formula, symmetry, functional, result
CaTiTa(PO4)3, #161, r2SCAN+U, number of electrons in occupied 3d states per Ti atom 2.1; centre of gravity of the occupied Ti 3d states with respect to the top of the valence band -4.47 eV; number of electrons in occupied 5d states per Ta atom 2.6; centre of gravity of the occupied Ta 5d states with respect to the top of the valence band -5.63 eV; number of electrons in occupied 3p states per P atom 1.0; centre of gravity of the occupied P 3p states with respect to the top of the valence band -8.81 eV
AcTaS4, #141, r2SCAN+rVV10, number of electrons in occupied 6d states per Ac atom 1.8; number of electrons in occupied 5f states per Ac atom 0.5; centre of gravity of the occupied Ac 5f states with respect to the top of the valence band -2.84 eV; number of electrons in occupied 5d states per Ta atom 3.6; number of electrons in occupied 3p states per S atom 4.6; centre of gravity of the occupied S 3p states with respect to the top of the valence band -1.86 eV
FrK3I4, P2/c, r2SCAN+rVV10, number of electrons in occupied 3p states per K atom 6.0; centre of gravity of the occupied K 3p states with respect to the top of the valence band -12.34 eV; number of electrons in occupied 5p states per I atom 5.7; centre of gravity of the occupied I 5p states with respect to the top of the valence band -0.50 eV
La2FeRu3, #166, r²SCAN, number of electrons in occupied 5d states per La atom 2.4; occupied La 5d band centre relative to EF -2.31 eV; number of electrons in occupied 4f states per La atom 0.2; occupied La 4f band centre relative to EF -1.50 eV; number of electrons in occupied 3d states per Fe atom 6.5; occupied Fe 3d band centre relative to EF -2.94 eV